α-cristobalite SiO2(101) with 4.9 single silanols per nm², reaction O-Co(MeCp)* + H2O → O-Co(OH)* + MeCpH (co-reactant's ligand exchange; following O-H* + Co(MeCp)2 → O-Co(MeCp)* + MeCpH; the grafted Co is bonded to one O and one OH of the surface), 1.63 nm² cell / transition-state theory on RPBE//r2SCAN+rVV10 (remark: r2SCAN+rVV10 missed its lab check on barriers; a higher saddle may lie on the way; a spin crossing wasn't calculated; the reference surface relaxed to a lower form) / log₁₀ of the rate of crossing the barrier from the gas, per free site, in s⁻¹, at p = 1 Torr and T = 100 °C: -7.5 / log₁₀ of the rate of crossing the barrier from the gas, per free site, in s⁻¹, at p = 1 Torr and T = 200 °C: -5.6 / log₁₀ of the rate of crossing the barrier from the gas, per free site, in s⁻¹, at p = 1 Torr and T = 300 °C: -4.4 / log₁₀ of the rate of crossing the barrier from the gas, per free site, in s⁻¹, at p = 1 Torr and T = 400 °C: -3.5 / log₁₀ of the first-order rate constant for reaction from the adsorbed state, in s⁻¹, at 100 °C: -3.8 / log₁₀ of the first-order rate constant for reaction from the adsorbed state, in s⁻¹, at 200 °C: -0.3
H-covered Ge(001)-2×1, reaction GeCl2(g) + H* → GeHCl2* (insertion in a surface bond) at a surface Ge atom, 2.56 nm² cell / transition-state theory on ωB97M-V//r2SCAN+rVV10 (remark: not checked against measurements) / log₁₀ of the rate of crossing the barrier from the gas, per free site, in s⁻¹, at p = 1 Torr and T = 300 °C: -5.7 / log₁₀ of the rate of crossing the barrier from the gas, per free site, in s⁻¹, at p = 1 Torr and T = 400 °C: -4.6 / log₁₀ of the rate of crossing the barrier from the gas, per free site, in s⁻¹, at p = 1 Torr and T = 500 °C: -3.8 / log₁₀ of the first-order rate constant for reaction from the adsorbed state, in s⁻¹, at 300 °C: 0.4 / log₁₀ of the first-order rate constant for reaction from the adsorbed state, in s⁻¹, at 400 °C: 2.3 / log₁₀ of the first-order rate constant for reaction from the adsorbed state, in s⁻¹, at 500 °C: 3.6